r2SCAN run on trigonal MnRu2Al3 [P-3m1] finished: volume = 13 Å³/atom
r2SCAN run on ScMoN2 [P63/mmc] finished: volume = 11 Å³/atom
HSE06 run on tetragonal Cu3Be2O5 [P4_2/mmc] finished: mean altermagnetic splitting in HSE06 = 0.396 eV
r2SCAN+rVV10 run on triclinic Y2PtSe5 [P-1] finished: net magnetic moment = 0.0 μB/atom
HSEsol run on BaAgInP2 [I-4m2] finished: volume = 23 Å³/atom
PBEsol run on monoclinic Mg3CrTi2N6 [P2/c] finished: theoretical band gap = 0.0 eV
r2SCAN run on orthorhombic LaVAl2 [Cmcm] finished: volume = 22 Å³/atom
r2SCAN+U run on orthorhombic NbMoO4 [Cmmm] finished: shear modulus = 84 GPa, Young's modulus = 223 GPa
HSE06 run on chalcopyrite CuAlSe2 [I-42d] finished: theoretical band gap = 2.3 eV; vs measured: band gap = 2.7 eV (chalcopyrite, direct)
r2SCAN run on orthorhombic Nb5O7 [Cmmm] finished: tensile strain at the peak stress = 20 %, ideal tensile strength along c = 50.5 GPa
r2SCAN run on cubic MnNi6Ge [Fm-3m] finished: density = 8.95 g/cm³, energy above competing phases = 27 meV/atom, cohesive energy = 4.58 eV/atom, states at Fermi level = 0.53 per eV per atom
r2SCAN+U+rVV10 run on CoRuF6 [P-1] finished: density = 4.74 g/cm³, energy above competing phases = -35 meV/atom
derived from diffusion Monte Carlo on cohesion (with LDA's fixed nodes) and from the RPA on formation and cohesion (on r2SCAN's orbitals) run on monoclinic LiAlB4C4 [P2_1/c] finished: shortfall of the RPA's cohesive energy = 0.37 eV per atom
r2SCAN run on ZnCr4N3 [C2/m] finished: largest atomic moment = 2.36 μB, magnetisation = 0.00 T, size of the spin polarisation at Fermi level = 0.00 %, lead of parallel spins over the best other order = -220 meV per magnetic atom
r2SCAN run on orthorhombic MnPd4H (151) [Cmmm] finished: surface energy = 1.3 J/m2
r2SCAN run on orthorhombic Sc2Ti7Mo3N15 [Cmc2_1], no spin finished: theoretical band gap = 0.0 eV
r2SCAN+U run on V3O4 [I41md] finished: lead of the best altermagnetic order over the best other = 1.1 meV per magnetic atom
r2SCAN+U run on orthorhombic Mn2GeO4 (201) [Pnma] (remark: may be polar) finished: surface energy = 1.0 J/m2
r2SCAN run on tetragonal W4Si [I4/m] finished: net magnetic moment = 0.0 μB/atom
r2SCAN run on rhombohedral Ir2Si3S3 [R-3] finished: theoretical least direct gap = 1.65 eV
r2SCAN run on orthorhombic GdAlO2 [Pmn2_1] (remark: the magnetic order is undecided) finished: largest atomic moment = 7.29 μB, magnetisation = 0.16 T, size of the spin polarisation at Fermi level = 1 %, lead of parallel spins over the best other order = -15 meV per magnetic atom
r2SCAN run on monoclinic PtGaAlO5 [Cc] finished: net magnetic moment = 0.0 μB/atom
r2SCAN+rVV10 run on orthorhombic Mn5CoP5 [Cmc2_1] finished: density = 5.49 g/cm³, cohesive energy = 4.13 eV/atom, states at Fermi level = 0.342 per eV per atom
r2SCAN+rVV10 run on triclinic Bi2RuO5 [P1] finished: net magnetic moment = 0.0 μB/atom
PBEsol run on NiPdAu3 [Cm] finished: bulk modulus = 190 GPa
r2SCAN+rVV10 run on rhombohedral Sb4Se3 (0001) [R-3m] finished: surface energy = 0.2 J/m2
r2SCAN run on CaFeIrSi2 [I-4m2] finished: net magnetic moment = 0.0 μB/atom
r2SCAN+U run on monoclinic Co2GeO5 [C2/m] finished: theoretical least direct gap = 1.46 eV
r2SCAN run on ScFe4Si2 [Pnnm], (130) surface finished: work function = 4.3 eV
HSE06 run on alpha-AgF2 [Pbca] finished: mean altermagnetic splitting in HSE06 = 0.035 eV
r2SCAN run on orthorhombic Ti2NiB3 (112) [Pmmm], no spin finished: surface energy = 3.0 J/m2
r2SCAN+U run on tetragonal SrGe2O5 [P4_3] finished: volume = 13 Å³/atom